{"formula": "hydrogen solute at the Σ9 (221)[1-10] coincidence-site-lattice symmetric tilt boundary in bcc tungsten", "case": "one solute per 0.90 nm² of boundary area", "xc": "r2SCAN", "remark": "not checked against measurements", "interstitial-solute surface segregation energy, bulk W reference, as-cleaved solute position (negative for favorable segregation) [eV]": -1.64}